PBE0-D3(BJ)//ωB97X-D3(BJ) gives the gas-phase dissociative electron attachment e⁻ + BiCl3 → BiCl2⁻ + Cl (remark: not checked against measurements) a thermochemical onset at 0 K of 0.73 eV. B2GP-PLYP-D3(BJ)//ωB97X-D3(BJ) gives the gas-phase ion-pair formation e⁻ + SnF4(PMe3) → SnF3(PMe3)⁺ (as loosely held pieces) + F⁻ + e⁻ (remark: not checked against measurements) a thermochemical onset at 0 K of 6.38 eV.